Calculated properties

1. Zr2Ta3Si4 (P2_1/c, monoclinic): r2SCAN+SOC (remark: doubtful: it includes the strain energy of another functional's geometry) E_form -0.87 eV per atom
2. Y3Ag3Si2Ge (P-62m, hexagonal): vdW-DF (remark: doubtful: it includes the strain energy of another functional's geometry) E_form -0.56 eV per atom